First-principles data

compound	space group	theory	E_form [eV atom⁻¹]
CaCu10La	Pmmm	r2SCAN	-0.13